DFT results

We ran hybrid DFT (HSE06) on a neutral vacant K site (VK) in orthorhombic K2 Li1 Sb1 [Cmcm] (calculated in a cell of 32 atoms) and found that its computed widest DOS gap near the Fermi level EF is 1.122 eV, its computed energy gap between occupied and unoccupied states is 0.039 eV and its maximum local spin moment is 0.217 Bohr magnetons. We ran DD-r²SCANH on Bi substituting for Si (BiSi) in monoclinic K1 La1 Se4 Si1 [P21] (1 out of 4) and found that its computed widest DOS gap near the Fermi level EF is 1.563 eV, its computed energy gap between occupied and unoccupied states is 1.488 eV, its net spin magnetisation per cell is 1 Bohr magnetons and its maximum local spin moment is 0.276 Bohr magnetons. When Ta substituting for Mo (TaMo) in rhombohedral F3 K3 Mo1 O3 [R3] (doped with 25% tantalum) is calculated with DFT (LDA), the computed widest DOS gap near the Fermi level EF is 3.708 eV and the computed energy gap between occupied and unoccupied states is 0.166 eV. When Cu substituting for Be (CuBe) (site 2 of 2) in tetragonal As4 Be2 Si1 Sn1 [I-4] (1 out of 10) is calculated with DFT (r2SCAN), the computed widest DOS gap near the Fermi level EF is 0.879 eV and the computed energy gap between occupied and unoccupied states is 0.000 eV. We ran LC-ωPBE on triclinic S2 Se1 [P1] and found that its computed widest DOS gap near the Fermi level EF is 7.419 eV and its computed energy gap between occupied and unoccupied states is 7.419 eV. When a neutral vacant Al site (VAl) (next to 2 As and 2 Sb) in orthorhombic Al4 As3 In4 Sb5 [Fmm2] (calculated in a cell of 32 atoms) is calculated with r²SCAN+D3(BJ), the computed widest DOS gap near the Fermi level EF is 0.514 eV and the computed energy gap between occupied and unoccupied states is 0.000 eV. Experiment gives undoped SiO2 (α-quartz, P3121) a band gap of 8.9 eV. When a neutral vacant Si site (VSi) (site 2 of 2) in keatite (SiO2) [P43212] (calculated in a cell of 36 atoms) is calculated with HISS (remark: doubtful), the computed widest DOS gap near the Fermi level EF is 4.588 eV. We ran hybrid DFT (HSE06) on neutral interstitial Y (Y_i) in monoclinic In2 N8 Sc3 Y3 [Pm] (calculated in a cell of 32 atoms) and found that its computed widest DOS gap near the Fermi level EF is 1.575 eV and its computed energy gap between occupied and unoccupied states is 0.000 eV.